Compound	Symmetry	System	Theory	Remark	Density of electronic states g(E) within roughly 0.4 eV on either side of the Fermi level [states/eV per atom]
Zr₄NbN₅ (zirconium niobium nitride)	C2/m	O-for-N substitution (next to 6 Zr), 10% O substitution	r2SCAN	doubtful: the cells may differ in a second way, such as a distortion that only some of them made, so their differences needn't come from the stated change	0.295
Li9Al4	P-1	-	PBE	-	0.266
IrNiSi₄ (iridium nickel silicide)	R3̄m	-	PBEsol	-	0.236
CaSb₂ (calcium antimonide)	P2₁/m	neutral Sb vacancy (8-fold site), 24-atom supercell	PBEsol	-	0.305
Hf₂CSn MAX phase	P6₃/mmc	neutral C vacancy, 32-atom supercell	PW91	-	0.432
YRh₂Si₂ (yttrium rhodium silicide)	I4/mmm	Pt-for-Rh substitution, 1 in every 10 substituted	r2SCAN	-	0.416
ordered Zr₀.₂₅Ti₀.₇₅Si	Pm	Al-for-Si substitution (site 1 of 4), 6.25% Al substitution	PBEsol	-	0.405
C15 Ir₂Y	Fd3̄m	-	LDA	-	0.765